Calculated properties

At the r2SCAN level, an additional H atom in a-Ta75Si25 (energetically preferred site, mean of the cells) (remark: a learned potential made the glass) shows a r_min from H to the host of 1.97 Å and a number of nearest neighbors of H of 4.